Calculated properties

Calculations on a B dopant on a Ga site paired with interstitial H (B_Ga–Hᵢ) in alpha-gallium mononitride (charge +1, Cs symmetry) with RPBE at r2SCAN's lattice yield a H-N bond distance at the defect site of 1.017 angstrom, a H...N separation between the hydrogen of the defect and the closest acceptor it points towards of 2.352 angstrom and an interatomic distance d_B–N from the defect B, averaged over 3 adjacent N atoms of 1.522 angstrom.
Calculations on an Al dopant on a Si site paired with interstitial H (Al_Si–Hᵢ) in β-trisilicon tetranitride (charge 0, C1 symmetry) with r2SCAN yield a H-N bond distance at the defect site of 1.060 angstrom, a H...N separation between the hydrogen of the defect and the closest acceptor it points towards of 1.678 angstrom and a total spin magnetic moment of 0 μ_B.
Calculations on a B vacancy defect paired with interstitial H (v_B–Hᵢ) in h-boron nitride (at the measured lattice, charge -2, C1 symmetry) with r2SCAN (remark: the structure may be metastable in r2SCAN) yield a H-N bond distance at the defect site of 1.058 angstrom, a H...N separation between the hydrogen of the defect and the closest acceptor it points towards of 1.661 angstrom and a total spin magnetic moment of 0 μ_B.